Computed values

formula  system  theory  restoring force on the nitrogen atom at t = 3.53 fs [eV/Å]  restoring force on the nitrogen atom at t = 7.42 fs [eV/Å]  restoring force on the nitrogen atom at t = 11.32 fs [eV/Å]  restoring force on the nitrogen atom at t = 17.73 fs [eV/Å]  restoring force on the nitrogen atom at t = 26.86 fs [eV/Å]  restoring force on the nitrogen atom at t = 37.25 fs [eV/Å]
NH2/NH-terminated β-Si3N4(10-10) (4.5 and 4.5 nm⁻², respectively)  recoil ejection of N from the surface, N atom 2.70 Å below the topmost atom, with 3 N-Si bonds to the surface, 17.59 eV recoil along the outward surface normal, 1.32 nm² cell, 0 K, single trajectory  r2SCAN molecular dynamics  6.32  9.61  10.65  3.82  1.22  0.39